Computed values

* orthorhombic BeSiN2 (Pna21), electrons in the conduction band: HSE06 + SOC thermopower at 300 K for a doping level of 1e+18 cm⁻³ -456 uV/K, thermopower at 300 K for a doping level of 1e+19 cm⁻³ -262 uV/K, thermopower at 300 K for a doping level of 1e+20 cm⁻³ -98 uV/K, thermopower at 300 K for a doping level of 1e+21 cm⁻³ -43 uV/K
* Al6Sr4O12S (I-43m), holes: HSE06 + SOC (remark: The holes are so heavy that they may hop rather than move in bands, which the calculation assumes) thermopower at 300 K for a doping level of 1e+18 cm⁻³ 802 uV/K, thermopower at 300 K for a doping level of 1e+19 cm⁻³ 603 uV/K, thermopower at 300 K for a doping level of 1e+20 cm⁻³ 404 uV/K, thermopower at 300 K for a doping level of 1e+21 cm⁻³ 200 uV/K
* WYB4 (Pbam), electrons in the conduction band: r2SCAN + SOC (remark: The undoped crystal's own electrons and holes change the coefficient by 10 μV/K or more up to 10¹⁸ per cm³ at 300 K, up to 10¹⁹ at 600 K and up to 10²⁰ at 900 K, and the second set's often at heavier doping and lower temperature too. Those values hang on the gap, and on giving electrons and holes the same relaxation time. r2SCAN usually makes a gap too narrow. HSE06 gives these bands a gap of 0.44 eV) thermopower at 300 K for a doping level of 1e+18 cm⁻³ -536 uV/K, thermopower at 300 K for a doping level of 1e+19 cm⁻³ -391 uV/K, thermopower at 300 K for a doping level of 1e+20 cm⁻³ -207 uV/K, thermopower at 300 K for a doping level of 1e+21 cm⁻³ -65 uV/K
* CsNaS (P4/nmm), holes: HSE06 + SOC thermopower at 300 K for a doping level of 1e+18 cm⁻³ 567 uV/K, thermopower at 300 K for a doping level of 1e+19 cm⁻³ 371 uV/K, thermopower at 300 K for a doping level of 1e+20 cm⁻³ 198 uV/K, thermopower at 300 K for a doping level of 1e+21 cm⁻³ 99 uV/K
* eitelite Na2MgC2O6, holes: r2SCAN + SOC (remark: The holes are so heavy that they may hop rather than move in bands, which the calculation assumes) thermopower at 300 K for a doping level of 1e+18 cm⁻³ 822 uV/K, thermopower at 300 K for a doping level of 1e+19 cm⁻³ 623 uV/K, thermopower at 300 K for a doping level of 1e+20 cm⁻³ 425 uV/K, thermopower at 300 K for a doping level of 1e+21 cm⁻³ 225 uV/K
* C2H6KN4O4P (Fdd2), holes: HSE06 + SOC (remark: The holes are so heavy that they may hop rather than move in bands, which the calculation assumes) thermopower at 300 K for a doping level of 1e+18 cm⁻³ 783 uV/K, thermopower at 300 K for a doping level of 1e+19 cm⁻³ 584 uV/K, thermopower at 300 K for a doping level of 1e+20 cm⁻³ 386 uV/K, thermopower at 300 K for a doping level of 1e+21 cm⁻³ 187 uV/K
* YBO3 (Cmcm), holes: HSE06 + SOC thermopower at 300 K for a doping level of 1e+18 cm⁻³ 710 uV/K, thermopower at 300 K for a doping level of 1e+19 cm⁻³ 511 uV/K, thermopower at 300 K for a doping level of 1e+20 cm⁻³ 314 uV/K, thermopower at 300 K for a doping level of 1e+21 cm⁻³ 124 uV/K
* PtNa2S2 (Cmc21), electrons in the conduction band: r2SCAN + SOC thermopower at 300 K for a doping level of 1e+18 cm⁻³ -587 uV/K, thermopower at 300 K for a doping level of 1e+19 cm⁻³ -390 uV/K, thermopower at 300 K for a doping level of 1e+20 cm⁻³ -202 uV/K, thermopower at 300 K for a doping level of 1e+21 cm⁻³ -64 uV/K